First-principles data

| Crystal | Symmetry | Functional | Average nearest-neighbor distance at the 4-coordinate Cu site [Å] |
|---|---|---|---|
| CuSnSeS2 | No. 12 | r2SCAN+rVV10 | 2.390 |
| CrCuSe4 | P2/m | r²SCAN | 2.365 |